First-principles data

bare Mo(110), surface Mo atom (bonded to 10 Mo, and to N of the adsorbate; 0.1 Å above the adsorbate-free surface's top heavy atom) beside intact adsorbed SiH3(NMe2), coverage 0.89 per nm² by r2SCAN+rVV10 (remark: at best metastable, as a reacted form is lower) -> shortest bond length Mo-Mo 2.68 Å, longest bond length Mo-Mo 3.22 Å, bond length Mo-N (to the adsorbate) 2.30 Å